DFT results

| compound | space group | case | functional | workfunction [eV] |
|---|---|---|---|---|
| orthorhombic Y$_5$Pd$_2$In$_4$ | Pbam, No. 55 | (010) facet, outermost layer a half-occupied layer of Y, subsurface In and Y | r²SCAN | 3.5 |
| monoclinic BiSn$_3$Se$_6$ | P2$_1$/m, No. 11 | (100) facet, outermost layer Sn, subsurface Se (out of SnSe), Se, Bi and Se | r2SCAN+rVV10 | 5.0 |
| orthorhombic Ca$_2$NiSn$_6$ | Amm2, No. 38 | (001) facet, outermost layer 2 Sn, subsurface 2 Sn and Ni | r²SCAN | 4.5 |
| monoclinic Sr$_5$YSe$_6$ | C2/m, No. 12 | (010) facet, outermost layer 2 Sr, subsurface 2 Se | r2SCAN+rVV10 | 2.3 |
| tetragonal Y$_3$ZnAl$_2$ | P4/mmm, No. 123 | (001) facet, outermost layer Y, subsurface Al, Y and Al | r²SCAN | 3.5 |
| ScMg2Ag | F-43m | (111) surface, ending in half a plane of Mg over Mg and Ag | r²SCAN | 3.1 |
| YHfAu4 | P4/mmm | (100) surface, ending in half a plane of HfAu2 over YAu2 | r²SCAN | 4.1 |
| Tm6Ni2Ga | Immm | (011) surface, ending in Tm over Ni and 2 Tm | r²SCAN | 3.1 |
| cubic Ti$_7$MoN$_8$ | Fm-3m, No. 225 | (111) facet, outermost layer a half-occupied layer of Ti, subsurface 4 N | r²SCAN | 3.7 |
| Ge2Te2S | Cmc21 | (001) surface, ending in Ge over S (out of TeS) and Te | r2SCAN+rVV10 | 4.7 |
| monoclinic Ca$_2$YIrO$_6$ | P2$_1$/c, No. 14 | (001) facet, outermost layer O, subsurface 2 Ca | r²SCAN | 3.3 |
| tetragonal MnPd$_7$P$_2$ | I4/mmm, No. 139 | (101) facet, outermost layer Pd, subsurface Mn | r²SCAN | 4.3 |